First-principles data

* Si dangling bond (backed by three C) with added O near the interface of nitrided SiO2 on the polar faces of 4H-SiC, 0.7 Å into the 4H-SiC from interface 1, the Si face, (0001), of 4H-SiC against nitrided SiO2: HISS (remark: one site in one model; the site was built around H, so may be tight; a lower structure may be missing; the passivant also bonds to other atoms; not checked against measurements) passivation reaction energy (negative if exothermic) exchanging atoms with O2 molecules (Fermi level at mid-gap of 4H-SiC) -3.97 eV, passivation reaction energy (negative if exothermic) from H2O, releasing H2 (Fermi level at mid-gap of 4H-SiC) -1.21 eV
* Si dangling bond (backed by two Si and one O) with added O near the interface of SiO2 on Si0.75Ge0.25(001) strained to Si, 0.8 Å into the Si0.75Ge0.25 from interface 2: r2SCAN (remark: one site in one model; the site was built around H, so may be tight; a lower structure may be missing; the passivant also bonds to other atoms; not checked against measurements) passivation reaction energy (negative if exothermic) exchanging atoms with O2 molecules (Fermi level at mid-gap of Si0.75Ge0.25) -3.66 eV, passivation reaction energy (negative if exothermic) from H2O, releasing H2 (Fermi level at mid-gap of Si0.75Ge0.25) -1.18 eV